Calculated properties

Bi2Te3 (No. 12); r²SCAN+rVV10; electron mass within layers: 0.21 m_e; electron density of states mass: 0.46 m_e; effective density of conduction states at 300 K: 7.7e+18 per cm³; distance to the next conduction band: 0.55 eV; hole mass: 0.39 m_e; hole mass within layers: 0.33 m_e; vs experiment: Bi2Te3 (R-3m): hole mass 0.2 m_e (300 K)
C6H5Cl2NaO4S (No. 14); r²SCAN+rVV10; electron mass within layers: 3.5 m_e; electron density of states mass: 7.8 m_e; effective density of conduction states at 300 K: 5.4e+20 per cm³; distance to the next conduction band: 0.00 eV; hole mass: 11 m_e; hole mass within layers: 7.3 m_e
GaSe (No. 12); r²SCAN+rVV10; electron mass within layers: 0.29 m_e; electron density of states mass: 0.31 m_e; effective density of conduction states at 300 K: 4.3e+18 per cm³; distance to the next conduction band: 0.52 eV; hole mass: 0.33 m_e; hole mass within layers: 0.27 m_e; vs experiment: GaSe (phase not stated): hole mass 0.5 m_e (density-of-states, approximate value, p-type, Hall constant)
Br6CaTh (No. 12); r²SCAN+rVV10; electron mass within layers: 29 m_e; electron density of states mass: 16 m_e; effective density of conduction states at 300 K: 1.6e+21 per cm³; distance to the next conduction band: 0.00 eV; hole mass: 2.9 m_e; hole mass within layers: 2.4 m_e